DFT (PBEsol) gives ordered Nb3Mo0.25W0.75 (space group I4/mmm, tetragonal) (-1% biaxial strain in the (001) plane) a density of electronic states g(E) within roughly 0.4 eV on either side of the Fermi level of 1.064 states/eV per atom, an E_strained − E_unstrained of 3.943 meV atom⁻¹ and an average of the two in-plane principal stresses (tension taken as positive) of -3.234 GPa.